r2SCAN+rVV10 predicts that K3Bi2ScS6 in P-3m1 has a theoretical density of 4.21 g/cm3, an energy above the lowest-energy combination of other phases of 20 meV atom⁻¹ and a cohesion energy of 3.84 eV atom⁻¹. r2SCAN meta-GGA predicts that Hf2NH in P3m1 has a theoretical density of 13.01 g/cm3, an energy above the lowest-energy combination of other phases of -47 meV atom⁻¹, a cohesion energy of 6.21 eV atom⁻¹ and a DOS at the Fermi level of 0.17 per eV per atom. r2SCAN+U predicts that Ba2Mn2TiSi2O9(PO4) in P-1 has a theoretical density of 4.33 g/cm3 and an energy above the lowest-energy combination of other phases of 30 meV atom⁻¹. r2SCAN meta-GGA gives Ti4WSiB2 in I4/mcm a theoretical density of 6.68 g/cm3, an energy above the lowest-energy combination of other phases of 12 meV atom⁻¹, a cohesion energy of 6.19 eV atom⁻¹ and a DOS at the Fermi level of 0.77 per eV per atom. r2SCAN meta-GGA gives Sc5MgOs4 in R-3m a theoretical density of 9.74 g/cm3, an energy above the lowest-energy combination of other phases of 54 meV atom⁻¹, a cohesion energy of 5.75 eV atom⁻¹ and a DOS at the Fermi level of 0.68 per eV per atom. r2SCAN meta-GGA gives Cs2KGaOS2 in P21/c a theoretical density of 3.73 g/cm3, an energy above the lowest-energy combination of other phases of 11 meV atom⁻¹ and a cohesion energy of 3.48 eV atom⁻¹. GGA-PBEsol gives CaGe in Cmcm a theoretical density of 3.90 g/cm3, an energy above the lowest-energy combination of other phases of -50 meV atom⁻¹ and a DOS at the Fermi level of 0.45 per eV per atom. r2SCAN meta-GGA predicts that Ba2Re6S11 in R-3c has a theoretical density of 7.31 g/cm3, an energy above the lowest-energy combination of other phases of -73 meV atom⁻¹ and a cohesion energy of 5.30 eV atom⁻¹. r2SCAN meta-GGA predicts that Pb5Bi4SnGeTe13 in P1 has a theoretical density of 7.22 g/cm3, an energy above the lowest-energy combination of other phases of 40 meV atom⁻¹ and a cohesion energy of 2.81 eV atom⁻¹. r2SCAN meta-GGA predicts that MoTc2Ga in P4_2/mmc has a theoretical density of 10.40 g/cm3, an energy above the lowest-energy combination of other phases of 50 meV atom⁻¹, a cohesion energy of 5.38 eV atom⁻¹ and a DOS at the Fermi level of 0.60 per eV per atom. r2SCAN meta-GGA predicts that Sn2PSe in R-3m has a theoretical density of 6.01 g/cm3, an energy above the lowest-energy combination of other phases of 87 meV atom⁻¹, a cohesion energy of 3.26 eV atom⁻¹ and a DOS at the Fermi level of 0.46 per eV per atom. r2SCAN meta-GGA predicts that calcium metaborate-I has a theoretical density of 2.71 g/cm3, an energy above the lowest-energy combination of other phases of 22 meV atom⁻¹ and a cohesion energy of 6.60 eV atom⁻¹. In the lab, it shows a density of 2.702 g/cm³ (I). rev-vdW-DF2 gives AgTe4 in R-3m a theoretical density of 7.13 g/cm3, an energy above the lowest-energy combination of other phases of 13 meV atom⁻¹ and a DOS at the Fermi level of 0.53 per eV per atom. r2SCAN meta-GGA predicts that Y5HfN6 in C2/m has a theoretical density of 6.99 g/cm3, an energy above the lowest-energy combination of other phases of -14 meV atom⁻¹, a cohesion energy of 6.62 eV atom⁻¹ and a DOS at the Fermi level of 0.12 per eV per atom. r2SCAN+rVV10 gives Ba2AgAsTe in P6_3/mmc a theoretical density of 5.87 g/cm3, an energy above the lowest-energy combination of other phases of 21 meV atom⁻¹ and a cohesion energy of 4.03 eV atom⁻¹. r2SCAN meta-GGA predicts that Y2GaRuO6 in P2_1/c has a theoretical density of 6.56 g/cm3, an energy above the lowest-energy combination of other phases of 76 meV atom⁻¹ and a cohesion energy of 6.14 eV atom⁻¹. r2SCAN+rVV10 predicts that CsHgSb in Cmcm has a theoretical density of 5.78 g/cm3, an energy above the lowest-energy combination of other phases of 82 meV atom⁻¹ and a cohesion energy of 1.83 eV atom⁻¹. r2SCAN meta-GGA predicts that K12MoO6 in R-3 has a theoretical density of 1.60 g/cm3, an energy above the lowest-energy combination of other phases of 70 meV atom⁻¹, a cohesion energy of 2.92 eV atom⁻¹ and a DOS at the Fermi level of 0.29 per eV per atom. r2SCAN+rVV10 gives K2BaTe in I4/mmm a theoretical density of 2.40 g/cm3, an energy above the lowest-energy combination of other phases of 51 meV atom⁻¹, a cohesion energy of 2.65 eV atom⁻¹ and a DOS at the Fermi level of 0.55 per eV per atom. r2SCAN+rVV10 predicts that Cu2S (cuprous sulfide) in Pn-3m has a theoretical density of 4.53 g/cm3, an energy above the lowest-energy combination of other phases of 146 meV atom⁻¹ and a cohesion energy of 3.86 eV atom⁻¹. Experimentally, Cu2S (chalcocite, P21/c) has a density of 5.6 g/cm³ (293 K). Experimentally, Cu2S (phase not stated) has a cohesive energy of 3.55 eV per atom (heats of formation). r2SCAN+rVV10 predicts that NaS2 (sodium tetrasulfide) in I-42d has a theoretical density of 2.20 g/cm3, an energy above the lowest-energy combination of other phases of -11 meV atom⁻¹ and a cohesion energy of 3.15 eV atom⁻¹. Experimentally, NaS2 (I-42d) has a density of 2.08 g/cm³. r2SCAN meta-GGA gives La5Ge3N in P6_3/mcm a theoretical density of 6.41 g/cm3, an energy above the lowest-energy combination of other phases of 28 meV atom⁻¹, a cohesion energy of 5.08 eV atom⁻¹ and a DOS at the Fermi level of 0.12 per eV per atom. r2SCAN meta-GGA predicts that RuGe in Pnma has a theoretical density of 9.81 g/cm3, an energy above the lowest-energy combination of other phases of 56 meV atom⁻¹, a cohesion energy of 5.30 eV atom⁻¹ and a DOS at the Fermi level of 0.75 per eV per atom. r2SCAN meta-GGA gives Ca5MgZn8O2N8 in R-3m a theoretical density of 5.05 g/cm3 and a cohesion energy of 3.77 eV atom⁻¹.